Calculated properties

1. Y2Ga (I4/mcm): HSE06 (remark: doubtful: it includes the strain energy of another functional's geometry) energy of formation -0.5 eV per atom
2. intermetallic Sr2Co6Al3Ga (P-6m2): PBEsol density of states within about 0.4 eV of the Fermi level 1.113 states/eV per atom, spin polarisation near the Fermi level -51.72 %, shear modulus (Hill average) 60.46 GPa, Young's modulus (Hill average) 153.8 GPa, highest zone-centre vibration of the computed cell 389.0 cm⁻¹, largest spin moment on one atom 0.784 μB
3. tantalum vanadium carbide TaV2C2 (R-3m): r²SCAN (remark: without LO-TO splitting) top optical phonon 638 cm⁻¹
4. intermetallic Ag2Au2Al (C2/m): LDA (remark: doubtful: the cell and its end members may not have kept one structure) energy of mixing from Au4Al and Ag4Al in the I4/m structure -46.95 meV/atom
5. KRhTe2 (P-3m1): LAK hole mass (harmonic mean over directions) 0.593 m_e
6. tungsten titanium silicide WTiSi2 (P21/m): optPBE-vdW density of states within about 0.2 eV of the Fermi level 0.546 states/eV per atom
7. Ba4CaTe5 (R-3m): HSE06 computed smallest direct gap 2.779 eV
8. MgCu2GeTe4 (I-42m), at 8 GPa: HISS computed band gap 1.4 eV
9. magnesium yttrium hafnium oxide MgY2HfO6 (R-3): MACE-MPA-0 (machine-learned potential) volume 13 Å³ per atom
10. intermetallic Y2ZnAl (Fm-3m): PBEsol density of states within about 0.2 eV of the Fermi level 0.635 states/eV per atom, mean Fermi velocity 3.547 10⁵ m/s, Drude plasma energy (mean over directions) 3.256 eV, resistivity times mean free path, ρλ (mean over directions) 19.52 10⁻¹⁶ Ω m²
11. Ag2InBSe4 (I-4): AM05 volume 23 Å³ per atom
12. antiperovskite Cr3GaN (Pm-3m): r²SCAN density of states within about 0.2 eV of the Fermi level 0.933 states/eV per atom, shear modulus (Hill average) 121.2 GPa, Young's modulus (Hill average) 314.7 GPa, elastic constant C11 507.5 GPa, elastic constant C12 137.2 GPa, elastic constant C44 90.63 GPa
13. B1 KF, (111) biaxial strain, ε = +1.6%: r²SCAN computed smallest direct gap 6.812 eV [experimental value: unstrained KF (rocksalt, Fm-3m): band gap 10.7 eV]
14. rhombohedral Bi (R-3m), -0.8% biaxial strain in the (11-20) plane: r²SCAN lattice constant a 4.514 Å, lattice constant c 12.27 Å, density 9.554 g/cm³, mean distance to the nearest neighbour 3.067 Å, shortest distance from Bi to its first shell of neighbours 3.067 Å, longest distance from Bi to its first shell of neighbours 3.617 Å [experimental value: unstrained Bi (A7, R-3m): a = 4.533, c = 11.797 Å; unstrained Bi (R-3m): density 9.78 g/cm³]
15. intermetallic Ti3Pd5 (P4/mmm): BEEF-vdW density of states within about 0.2 eV of the Fermi level 0.803 states/eV per atom
16. Al2PAs (P-4m2), at 4 GPa: PBE0-1/3 computed smallest direct gap 3.243 eV
17. SrAl2Y (Fm-3m): TPSS density of states within about 0.2 eV of the Fermi level 0.601 states/eV per atom, mean Fermi velocity 5.106 10⁵ m/s
18. intermetallic RhPt (P4/mmm): PBEsol+DMFT largest lasting moment of a d shell in the paramagnet 0.205 μB, largest instantaneous moment of a d shell 1.309 μB, mass enhancement of the quasiparticles 1.163
19. CuGaSn2O6 (R3), on the lattice of CuAlSn2O6: vdW-DF-cx computed band gap 0.0 eV
20. iron tin germanide Fe2SnGe (Fm-3m): SevenNet-0 (machine-learned potential) volume 14 Å³ per atom
21. TlPF6 (R-3m): r²SCAN (remark: without LO-TO splitting) top optical phonon 797 cm⁻¹
22. intermetallic Ta2Pt (I4/mcm): PBEsol bulk modulus 253 GPa
23. yttrium osmium silver carbide Y2OsAgC (P4/mmm): PBEsol computed band gap 0.0 eV
24. intermetallic Pt5In (C2/m): optB88-vdW density of states within about 0.4 eV of the Fermi level 0.914 states/eV per atom